{"formula": "Li2Tl3NpSe6", "sg": "C2/m, No. 12", "xc": "r2SCAN+rVV10", "DOS at the Fermi level [per eV per atom]": 0.33}
{"formula": "ZrAl2Ge", "sg": "I4/mmm", "xc": "DFT-r2SCAN", "4p orbital population per Ge atom (occupied states)": 2.6, "centre of gravity of the occupied Ge 4p states with respect to the Fermi energy [eV]": -4.00}
{"formula": "YZr2InN", "sg": "P4/mmm, No. 123", "xc": "DFT-r2SCAN", "cell volume per atom [Å³ per atom]": 20}
{"formula": "Ca2GaGe", "sg": "Amm2", "xc": "DFT-r2SCAN", "bulk elastic modulus [GPa]": 47}